{"formula": "FeZnSSe", "sg": "Cm", "xc": "DFT (PBE)", "mean distance from the Fe site to its 4 nearest neighbours [Å]": 2.369}
{"formula": "FeO4", "sg": "C2/c", "xc": "r2SCAN+D3(BJ)", "mean distance from the Fe site to its 4 nearest neighbours [Å]": 1.592}